{"formula": "ZrSnS3Se", "sg": "Cm", "xc": "rVV10", "bulk modulus B [GPa]": 34}
{"formula": "Mg2ZnO3", "sg": "C2/c", "xc": "PBEsol", "bulk modulus B [GPa]": 169}